Crystal, Space group, System, Theory, Remark, DOS within ~0.4 eV of EF [states/eV per atom]
tantalum silicide (Ta2Si), Pnma, -, HISS, -, 0.262
titanium molybdenum silicide (Ti4MoSi3), Cmmm, "neutral Ti antisite on the Mo site (Ti_Mo), 32-atom supercell", HSE06, -, 0.558
strontium titanium aluminum oxide (Sr2TiAlO6), Fm-3m, "Y substitutional on Sr (Y_Sr), 1/8 substitution", r²SCAN+SOC, -, 0.379
zirconium zinc silicide (Zr2ZnSi), C2, "Nb substitutional on Zr (Nb_Zr) (next to 3 Si and 4 Zn), 1/14 substitution", HSE06, -, 0.464
beta1-Cu3Al, Fm-3m, "Zn substituting for Cu (next to 8 Cu), 16.7% Zn", optPBE-vdW, -, 0.227
CSi5, Cmc2_1, "N substitutional on C (N_C), 1/6 substitution", HSE06, -, 0.070
Zr-Zn-Ga compound Zr2ZnGa3, R-3m, "neutral O in an interstitial position (O_i), 24-atom supercell", HSE06, -, 0.322
4H-Ag, P6_3/mmc, -, HSE06, "doubtful: the k-mesh, or the interpolation on it, may be too coarse", 0.237
Ca-Pt-Ga-Sn compound Ca2Pt2GaSn3, Cm, -, optB88-vdW, -, 0.349
Mg6ZnGa, C2/m, -, SCAN+rVV10, -, 0.376
Mo-Ru-Pt-Al compound Mo5RuPtAl, Pmm2, "Ag substitutional on Pt (Ag_Pt), 1/4 substitution", HSE06, -, 0.433
La-Pt-Pd compound La4PtPd3, Pmm2, -, SOGGA11, -, 0.773
barium copper sulfide (BaCu3S3), R-3, "Cl substitutional on S (Cl_S), 1/12 substitution", HSE12, "doubtful: the average over energy may be far from the value at the Fermi level itself, and can even change the other way", 0.326
scandium hafnium nitride (ScHf2N3), P-3m1, "Bi substitutional on Hf (Bi_Hf), 1/8 substitution", HSE06, -, 0.206
BCVW, Pm, -, r2SCAN, -, 0.467
A15 Ta3Au, Pm-3n, "Y substituting for Au, 1 in 8", HSE06, -, 0.830
Zr2Ir6B, Fm-3m, -, HSE06, -, 0.285
Cu-Al compound Cu2Al3, P-3m1, -, SOGGA11, -, 0.309
W-Mo-Al compound WMo2Al8, C2/m, -, EV93, -, 0.190
Mn2B, I4/mcm, "O substituting for B, 12.5% O", r2SCAN, -, 0.944
hafnium tantalum tin selenide (HfTaSnSe6), P3m1, -, r²SCAN+D3(BJ), -, 0.240
As3Sb2TeY6, P-1, "W substitutional on Sb (W_Sb), 1/6 substitution", optB88-vdW, -, 0.323
Pt2Pd9Cu, P4/mmm, "Cd substituting for Pd (site 4 of 4), 11.1% Cd", r²SCAN+D3(BJ)-ATM+SOC, -, 1.117
Sr-La-Ir compound SrLaIr, P3m1, "Y substitutional on La (Y_La), 1/9 substitution", HSE06, -, 0.418